We ran r2SCAN on a vacancy of Ga next to a vacancy of O in InGaZnO4 in P2/m (with its cations ordered, on the O site with 2 Ga + 2 Zn neighbours at a mean 1.99 Å, net spin 1 μB at charge 0 and 0 μB at charge -1) (remark: from an extrapolated curve; such barriers missed their lab check, and real ones can be far lower) and found that its ΔEb for hole capture, q = -1 (classical, from potential energy curves along the configuration coordinate) is 0.01 eV. We ran r2SCAN on the Rh_i defect in gallium nitride (GaN) (spin state with total moment 2 μB for defect charge +1 and 1 μB for defect charge 0) (remark: the carrier changes its orbital on the way; one vibration describes it poorly; from an extrapolated curve; such barriers missed their lab check, and real ones can be far lower) and found that its classical barrier to electron trapping by the defect in charge state +1, from configuration-coordinate curves is 0.41 eV and its ΔEb for hole capture, q = 0 (classical, from potential energy curves along the configuration coordinate) is 0.39 eV.